Within Boltzmann equation in r2SCAN, with Mg's mass set to 65.4, MgSeTeZn in R3m (temperature: 300, mass of: Mg, mass: 65.4) is found to have a directionally averaged κ_L at 300 K from the r2SCAN phonon BTE with one element's mass altered of 11.91 W/(m K), a largest eigenvalue of κ_lat (r2SCAN, phonon BTE, T = 300 K, one element's mass altered) of 13.05 W/(m K), a smallest principal component of the lattice thermal conductivity tensor at 300 K from the Boltzmann transport equation with r²SCAN and a modified mass for one element of 9.63 W/(m K), a ratio of maximum to minimum directional lattice thermal conductivity at 300 K from the Boltzmann transport equation with r2SCAN and an altered atomic mass for one element of 1.36, a κ_lat (avg., isotopically pure, 300 K, r2SCAN-BTE, mass of one element modified) of 12.45 W/(m K) and an average phonon linewidth-to-frequency ratio at 300 K from the r2SCAN Boltzmann transport equation with the mass of one element modified of 0.89 %.

Within Boltzmann equation in r2SCAN+rVV10, with Pb's mass set to 15, CdCu2PbSTe3 in Cm (temperature: 300, mass of: Pb, mass: 15.0) (remark: without scattering by electrons) is found to have a directionally averaged κ_L at 300 K from the r2SCAN phonon BTE with one element's mass altered of 3.25 W/(m K), a largest eigenvalue of κ_lat (r2SCAN, phonon BTE, T = 300 K, one element's mass altered) of 3.65 W/(m K), a smallest principal component of the lattice thermal conductivity tensor at 300 K from the Boltzmann transport equation with r²SCAN and a modified mass for one element of 2.47 W/(m K), a ratio of maximum to minimum directional lattice thermal conductivity at 300 K from the Boltzmann transport equation with r2SCAN and an altered atomic mass for one element of 1.48, a κ_lat (avg., isotopically pure, 300 K, r2SCAN-BTE, mass of one element modified) of 3.29 W/(m K) and a κ_ph,a (300 K, r2SCAN BTE, modified mass for one atomic species) of 3.62 W/(m K).

Within Boltzmann equation in r2SCAN, with Ba's mass set to 87.6, barium gallate in P2_1/m (temperature: 300, mass of: Ba, mass: 87.6) is found to have a directionally averaged κ_L at 300 K from the r2SCAN phonon BTE with one element's mass altered of 6.35 W/(m K), a largest eigenvalue of κ_lat (r2SCAN, phonon BTE, T = 300 K, one element's mass altered) of 8.98 W/(m K), a smallest principal component of the lattice thermal conductivity tensor at 300 K from the Boltzmann transport equation with r²SCAN and a modified mass for one element of 3.98 W/(m K), a ratio of maximum to minimum directional lattice thermal conductivity at 300 K from the Boltzmann transport equation with r2SCAN and an altered atomic mass for one element of 2.25, a κ_lat (avg., isotopically pure, 300 K, r2SCAN-BTE, mass of one element modified) of 6.37 W/(m K) and an average phonon linewidth-to-frequency ratio at 300 K from the r2SCAN Boltzmann transport equation with the mass of one element modified of 3.17 %.

AlLa2Te in Cmcm (temperature: 300, mass of: Al, mass: 128.0) was studied in Boltzmann equation in r2SCAN, with Al's mass set to 128 (remark: without scattering by electrons or spins; metallic, and in good metals electrons carry most of the heat; the lattice part leaves out scattering by electrons, so may be too high), where its directionally averaged κ_L at 300 K from the r2SCAN phonon BTE with one element's mass altered equals 5.60 W/(m K), its largest eigenvalue of κ_lat (r2SCAN, phonon BTE, T = 300 K, one element's mass altered) equals 7.47 W/(m K), its smallest principal component of the lattice thermal conductivity tensor at 300 K from the Boltzmann transport equation with r²SCAN and a modified mass for one element equals 1.94 W/(m K), its ratio of maximum to minimum directional lattice thermal conductivity at 300 K from the Boltzmann transport equation with r2SCAN and an altered atomic mass for one element equals 3.84, its κ_lat (avg., isotopically pure, 300 K, r2SCAN-BTE, mass of one element modified) equals 5.65 W/(m K) and its κ_ph,a (300 K, r2SCAN BTE, modified mass for one atomic species) equals 7.39 W/(m K).

Within Boltzmann equation in r2SCAN, with Sc's mass set to 88.9, Ga3N4Sc in Cm (temperature: 300, mass of: Sc, mass: 88.9) is found to have a directionally averaged κ_L at 300 K from the r2SCAN phonon BTE with one element's mass altered of 71.36 W/(m K), a largest eigenvalue of κ_lat (r2SCAN, phonon BTE, T = 300 K, one element's mass altered) of 87.37 W/(m K), a smallest principal component of the lattice thermal conductivity tensor at 300 K from the Boltzmann transport equation with r²SCAN and a modified mass for one element of 60.23 W/(m K), a ratio of maximum to minimum directional lattice thermal conductivity at 300 K from the Boltzmann transport equation with r2SCAN and an altered atomic mass for one element of 1.45, a κ_lat (avg., isotopically pure, 300 K, r2SCAN-BTE, mass of one element modified) of 76.91 W/(m K) and an average phonon linewidth-to-frequency ratio at 300 K from the r2SCAN Boltzmann transport equation with the mass of one element modified of 0.40 %.

Within Boltzmann equation in r2SCAN, with Ge's mass set to 264.7, AgGeInSe4 in I-4 (temperature: 300, mass of: Ge, mass: 264.7) is found to have a directionally averaged κ_L at 300 K from the r2SCAN phonon BTE with one element's mass altered of 2.44 W/(m K), a largest eigenvalue of κ_lat (r2SCAN, phonon BTE, T = 300 K, one element's mass altered) of 2.46 W/(m K), a smallest principal component of the lattice thermal conductivity tensor at 300 K from the Boltzmann transport equation with r²SCAN and a modified mass for one element of 2.43 W/(m K), a ratio of maximum to minimum directional lattice thermal conductivity at 300 K from the Boltzmann transport equation with r2SCAN and an altered atomic mass for one element of 1.01, a κ_lat (avg., isotopically pure, 300 K, r2SCAN-BTE, mass of one element modified) of 2.48 W/(m K) and an average phonon linewidth-to-frequency ratio at 300 K from the r2SCAN Boltzmann transport equation with the mass of one element modified of 1.64 %.

K2MnSe2 in Ibam (temperature: 300, mass of: K, mass: 133.0) was studied in Boltzmann equation in r2SCAN, with K's mass set to 133 (remark: without scattering by spins), where its directionally averaged κ_L at 300 K from the r2SCAN phonon BTE with one element's mass altered equals 0.90 W/(m K), its largest eigenvalue of κ_lat (r2SCAN, phonon BTE, T = 300 K, one element's mass altered) equals 1.34 W/(m K), its smallest principal component of the lattice thermal conductivity tensor at 300 K from the Boltzmann transport equation with r²SCAN and a modified mass for one element equals 0.59 W/(m K), its ratio of maximum to minimum directional lattice thermal conductivity at 300 K from the Boltzmann transport equation with r2SCAN and an altered atomic mass for one element equals 2.29, its κ_lat (avg., isotopically pure, 300 K, r2SCAN-BTE, mass of one element modified) equals 0.90 W/(m K) and its κ_ph,a (300 K, r2SCAN BTE, modified mass for one atomic species) equals 0.76 W/(m K).

Within Boltzmann equation in r2SCAN, with Te's mass set to 55, rock salt barium telluride (temperature: 300, mass of: Te, mass: 55.0) is found to have a directionally averaged κ_L at 300 K from the r2SCAN phonon BTE with one element's mass altered of 6.17 W/(m K), a largest eigenvalue of κ_lat (r2SCAN, phonon BTE, T = 300 K, one element's mass altered) of 6.17 W/(m K), a smallest principal component of the lattice thermal conductivity tensor at 300 K from the Boltzmann transport equation with r²SCAN and a modified mass for one element of 6.17 W/(m K), a ratio of maximum to minimum directional lattice thermal conductivity at 300 K from the Boltzmann transport equation with r2SCAN and an altered atomic mass for one element of 1.00, a κ_lat (avg., isotopically pure, 300 K, r2SCAN-BTE, mass of one element modified) of 6.23 W/(m K) and an average phonon linewidth-to-frequency ratio at 300 K from the r2SCAN Boltzmann transport equation with the mass of one element modified of 1.26 %.